SrAg<sub>2</sub>SiTe<sub>3</sub>Se (P1, no. 1)
functional: r2SCAN
shear modulus (Hill average): 8.65 GPa
Young's modulus (Hill average): 23.51 GPa
Poisson's ratio (Hill average): 0.358
longitudinal speed of sound in a polycrystal: 2.655 km/s
transverse speed of sound in a polycrystal: 1.248 km/s
elastic Debye temperature: 135.2 K

Ba<sub>2</sub>SiGeN<sub>4</sub> (I-4, no. 82)
functional: MACE-MPA-0 (machine-learned potential)
volume: 15.4 Å³/atom

Hg3S2F2 (I213), neutral F interstitial, 28-atom cell
functional: r2SCAN+rVV10
remark: doubtful
calculated widest gap near the Fermi level: 1.026 eV
calculated gap between filled and empty levels: 1.026 eV

Rb<sub>2</sub>NaHoF<sub>6</sub> (I4/m, no. 87), substitutional Cs on the Rb site, 1-in-6 replacement
functional: PBEsol
net spin moment of the cell: 12 μB
largest spin moment on one atom: 3.857 μB